r2SCAN+U gives disodium manganese diphosphate (P-1, No. 2) a field gradient Vzz (Mn) of -1.63 ×10²¹ V/m², a field gradient's asymmetry (Mn) of 0.94, a quadrupole coupling size (Mn) of 13.0 MHz and a highest NQR line (Mn) of 3.48 MHz.
r2SCAN gives potassium niobium oxide (K5NbO5) (C2/c, No. 15) a field gradient Vzz (Nb) of -9.57 ×10²¹ V/m², a field gradient's asymmetry (Nb) of 0.08, a quadrupole coupling size (Nb) of 74.1 MHz and a highest NQR line (Nb) of 12.3 MHz.
r2SCAN+rVV10 gives C10H18O4Pb (P-1, No. 2) a field gradient Vzz (Pb) of -24.5 ×10²¹ V/m² and a field gradient's asymmetry (Pb) of 0.41.
r2SCAN gives the Ni-Ag-Al compound Ni6AgAl (P4/mmm, No. 123) a field gradient Vzz (Ag) of -0.02 ×10²¹ V/m², a field gradient Vzz (Al) of -0.33 ×10²¹ V/m², a field gradient's asymmetry (Al) of 0.00, a quadrupole coupling size (Al) of 1.18 MHz and a highest NQR line (Al) of 0.355 MHz.
r2SCAN+rVV10 predicts that F2 O6 P2 Sb1 (P-3, No. 147) has a field gradient Vzz (O) of 10.9 ×10²¹ V/m², a field gradient's asymmetry (O) of 0.40, a quadrupole coupling size (O) of 6.73 MHz, a highest NQR line (O) of 1.96 MHz, a field gradient Vzz (F) of 17.1 ×10²¹ V/m² and a field gradient's asymmetry (F) of 0.00.
r2SCAN+rVV10 gives La2RhSe (R-3m) a field gradient Vzz (La) of -3.76 ×10²¹ V/m², a field gradient's asymmetry (La) of 0.00, a quadrupole coupling size (La) of 18.7 MHz, a highest NQR line (La) of 4.02 MHz, a field gradient Vzz (Rh) of -4.07 ×10²¹ V/m² and a field gradient's asymmetry (Rh) of 0.00.
r2SCAN+U gives RbMnCl3·2H2O (P-1, No. 2) a field gradient Vzz (Rb) of 2.75 ×10²¹ V/m², a field gradient's asymmetry (Rb) of 0.58, a quadrupole coupling size (Rb) of 8.89 MHz, a highest NQR line (Rb) of 4.69 MHz, a field gradient Vzz (Mn) of -2.03 ×10²¹ V/m² and a field gradient's asymmetry (Mn) of 0.15.
r2SCAN gives magnesium scandium tin oxide (MgSc2SnO6) (R3, No. 146) a field gradient Vzz (Mg) of 0.54 ×10²¹ V/m², a field gradient's asymmetry (Mg) of 0.00, a quadrupole coupling size (Mg) of 2.62 MHz, a highest NQR line (Mg) of 0.785 MHz, a field gradient Vzz (Sn) of 2.28 ×10²¹ V/m² and a field gradient's asymmetry (Sn) of 0.00.
r2SCAN gives the Ca-Au-Sn compound CaAu6Sn (P-1, No. 2) a field gradient Vzz (Ca) of 1.36 ×10²¹ V/m², a field gradient's asymmetry (Ca) of 0.87, a quadrupole coupling size (Ca) of 1.34 MHz, a highest NQR line (Ca) of 0.265 MHz, a field gradient Vzz (Sn) of 14.8 ×10²¹ V/m² and a field gradient's asymmetry (Sn) of 0.91.
r2SCAN+U gives lanthanum molybdenum oxide (La3MoO7) (P212121, No. 19) a field gradient Vzz (Mo) of -1.85 ×10²¹ V/m², a field gradient's asymmetry (Mo) of 0.53, a quadrupole coupling size (Mo) of 0.986 MHz and a highest NQR line (Mo) of 0.282 MHz.
r2SCAN gives zirconium vanadium germanide (ZrVGe) (P4/nmm, No. 129) a field gradient Vzz (Zr) of -3.00 ×10²¹ V/m², a field gradient's asymmetry (Zr) of 0.00, a quadrupole coupling size (Zr) of 12.8 MHz, a highest NQR line (Zr) of 3.83 MHz, a field gradient Vzz (V) of 0.01 ×10²¹ V/m² and a field gradient Vzz (Ge) of -0.70 ×10²¹ V/m².
r2SCAN+rVV10 gives C20H11NO2 (C2/c, No. 15) a field gradient Vzz (O) of -16.6 ×10²¹ V/m², a field gradient's asymmetry (O) of 0.04, a quadrupole coupling size (O) of 10.3 MHz, a highest NQR line (O) of 3.07 MHz, a field gradient Vzz (N) of -7.92 ×10²¹ V/m² and a field gradient's asymmetry (N) of 0.06.
r2SCAN+rVV10 gives C7H6Cl3NO (P212121, No. 19) a field gradient Vzz (O) of -16.6 ×10²¹ V/m², a field gradient's asymmetry (O) of 0.10, a quadrupole coupling size (O) of 10.3 MHz, a highest NQR line (O) of 3.08 MHz, a field gradient Vzz (N) of -5.05 ×10²¹ V/m² and a field gradient's asymmetry (N) of 0.25.
r2SCAN predicts that zirconium aluminum silicide (ZrAlSi) (Cmcm, No. 63) has a field gradient Vzz (Zr) of 2.65 ×10²¹ V/m², a field gradient's asymmetry (Zr) of 0.30, a quadrupole coupling size (Zr) of 11.3 MHz, a highest NQR line (Zr) of 3.32 MHz, a field gradient Vzz (Al) of -1.40 ×10²¹ V/m² and a field gradient's asymmetry (Al) of 0.02.
r2SCAN predicts that the Dy-Au-Al compound DyAuAl (Pnma, No. 62) has a field gradient Vzz (Al) of 1.70 ×10²¹ V/m², a field gradient's asymmetry (Al) of 0.24, a quadrupole coupling size (Al) of 6.02 MHz and a highest NQR line (Al) of 1.78 MHz.
r2SCAN predicts that the La-Pd-Au compound LaPd2Au10 (Fmmm, No. 69) has a field gradient Vzz (La) of -2.72 ×10²¹ V/m², a field gradient's asymmetry (La) of 0.56, a quadrupole coupling size (La) of 13.5 MHz, a highest NQR line (La) of 2.80 MHz, a field gradient Vzz (Pd) of 6.44 ×10²¹ V/m² and a field gradient's asymmetry (Pd) of 0.89.
r2SCAN gives dysprosium palladium silicide (DyPd2Si2) (I4/mmm, No. 139) a field gradient Vzz (Pd) of 1.12 ×10²¹ V/m², a field gradient's asymmetry (Pd) of 0.00, a quadrupole coupling size (Pd) of 17.9 MHz, a highest NQR line (Pd) of 5.38 MHz, a field gradient Vzz (Si) of 0.62 ×10²¹ V/m² and a field gradient's asymmetry (Si) of 0.00.
r2SCAN gives LaTiF7 (P21/c) a field gradient Vzz (La) of -9.51 ×10²¹ V/m², a field gradient's asymmetry (La) of 0.74, a quadrupole coupling size (La) of 47.4 MHz, a highest NQR line (La) of 9.57 MHz, a field gradient Vzz (Ti) of -0.46 ×10²¹ V/m² and a field gradient's asymmetry (Ti) of 0.53.
r2SCAN+rVV10 gives C2H6P2S6 (P21/c, No. 14) a field gradient Vzz (C) of 3.10 ×10²¹ V/m², a field gradient's asymmetry (C) of 0.03, a field gradient Vzz (P) of -4.12 ×10²¹ V/m² and a field gradient's asymmetry (P) of 0.28.
r2SCAN predicts that the Pd-Bi compound PdBi (P63/mmc, No. 194) has a field gradient Vzz (Bi) of 6.28 ×10²¹ V/m², a field gradient's asymmetry (Bi) of 0.00, a quadrupole coupling size (Bi) of 64.1 MHz and a highest NQR line (Bi) of 10.7 MHz.
r2SCAN+rVV10 gives B4 Ca1 H20 N2 (Aea2, No. 41) a field gradient Vzz (Ca) of 0.81 ×10²¹ V/m², a field gradient's asymmetry (Ca) of 0.69, a quadrupole coupling size (Ca) of 0.796 MHz, a highest NQR line (Ca) of 0.162 MHz, a field gradient Vzz (N) of -2.55 ×10²¹ V/m² and a field gradient's asymmetry (N) of 0.18.
r2SCAN gives the Y-Pd-Ga compound YPd2Ga2 (I4/mmm, No. 139) a field gradient Vzz (Ga) of 0.41 ×10²¹ V/m², a field gradient's asymmetry (Ga) of 0.00, a quadrupole coupling size (Ga) of 1.68 MHz and a highest NQR line (Ga) of 0.841 MHz.
r2SCAN+rVV10 gives TlAgSnBr6 (P-31c) a field gradient Vzz (Br) of 36.4 ×10²¹ V/m², a field gradient's asymmetry (Br) of 0.42, a quadrupole coupling size (Br) of 272 MHz and a highest NQR line (Br) of 140 MHz.
r2SCAN predicts that polar Dion–Jacobson phase CsNdNb2O7 has a field gradient Vzz (Cs) of -1.52 ×10²¹ V/m², a field gradient's asymmetry (Cs) of 0.81, a quadrupole coupling size (Cs) of 0.126 MHz, a highest NQR line (Cs) of 0.025 MHz, a field gradient Vzz (Nb) of -4.09 ×10²¹ V/m² and a field gradient's asymmetry (Nb) of 0.45.
r2SCAN predicts that barium gold scandium oxide (Ba2AuScO4) (P4/mmm, No. 123) has a field gradient Vzz (Ba) of 11.1 ×10²¹ V/m², a field gradient's asymmetry (Ba) of 0.00, a quadrupole coupling size (Ba) of 63.2 MHz, a highest NQR line (Ba) of 31.6 MHz, a field gradient Vzz (Sc) of 6.74 ×10²¹ V/m² and a field gradient's asymmetry (Sc) of 0.00.
r2SCAN+rVV10 gives potassium cerium vanadium sulfide (K2Ce2VS6) (C2/m, No. 12) a field gradient Vzz (K) of -2.03 ×10²¹ V/m², a field gradient's asymmetry (K) of 0.11, a quadrupole coupling size (K) of 2.96 MHz, a highest NQR line (K) of 1.48 MHz, a field gradient Vzz (V) of -1.96 ×10²¹ V/m² and a field gradient's asymmetry (V) of 0.36.
r2SCAN predicts that B6 Cd4 O13 (I-43m, No. 217) has a field gradient Vzz (Cd) of -8.82 ×10²¹ V/m², a field gradient's asymmetry (Cd) of 0.00, a field gradient Vzz (B) of -0.179 ×10²¹ V/m², a field gradient's asymmetry (B) of 0.00, a quadrupole coupling size (B) of 0.176 MHz and a highest NQR line (B) of 0.088 MHz.
r2SCAN+rVV10 gives caesium selenocyanate (Pnma, No. 62) a field gradient Vzz (Cs) of -3.22 ×10²¹ V/m², a field gradient's asymmetry (Cs) of 0.06, a quadrupole coupling size (Cs) of 0.267 MHz, a highest NQR line (Cs) of 0.057 MHz, a field gradient Vzz (C) of -3.43 ×10²¹ V/m² and a field gradient's asymmetry (C) of 0.02.
r2SCAN+rVV10 predicts that Cs2CeCl6 (P-3m1) has a field gradient Vzz (Cs) of -0.98 ×10²¹ V/m², a field gradient's asymmetry (Cs) of 0.00, a quadrupole coupling size (Cs) of 0.081 MHz, a highest NQR line (Cs) of 0.017 MHz, a field gradient Vzz (Ce) of 3.14 ×10²¹ V/m² and a field gradient's asymmetry (Ce) of 0.00.
r2SCAN predicts that vanadium chromium silicide (V2CrSi) (Ama2, No. 40) has a field gradient Vzz (Cr) of 2.13 ×10²¹ V/m², a field gradient's asymmetry (Cr) of 0.12, a quadrupole coupling size (Cr) of 7.73 MHz, a highest NQR line (Cr) of 3.87 MHz, a field gradient Vzz (Si) of 0.35 ×10²¹ V/m² and a field gradient's asymmetry (Si) of 0.45.
r2SCAN+rVV10 predicts that potassium cadmium chloride (KCd5Cl11) (C2/m, No. 12) has a field gradient Vzz (K) of 1.72 ×10²¹ V/m², a field gradient's asymmetry (K) of 0.81, a quadrupole coupling size (K) of 2.50 MHz and a highest NQR line (K) of 1.38 MHz.
r2SCAN predicts that barium iron boride (BaFe4B4) (P42/n, No. 86) has a field gradient Vzz (B) of 1.18 ×10²¹ V/m², a field gradient's asymmetry (B) of 0.55, a quadrupole coupling size (B) of 1.16 MHz and a highest NQR line (B) of 0.610 MHz.